With PBEsol, we obtain for tetragonal Pt2Ir3Al5 (P4/mmm) a ΔE_f of -0.94 eV atom⁻¹.